Simulation summary

When BCl$_{2}$ adsorbed on the Cu (111) facet is calculated with rev-vdW-DF2, the shortest B–Cu bond length between adsorbate and surface is 2.11 Å and the chlorine–boron bond length in the adsorbate is 1.81 Å.